First-principles data

TiAl3 in I4/mmm, N trapped at a vacancy of Al, the lowest of the inequivalent Al sites, N next to 3 Al and 2 Ti, including the vacancy's formation, N taken from N2 gas, removed Al referred to the pure element by r2SCAN+rVV10 on rescaled r2SCAN geometries (remark: not checked against measurements) -> solution energy E_sol excluding zero-point energy 0.54 eV, solution energy including r2SCAN zero-point energy 0.56 eV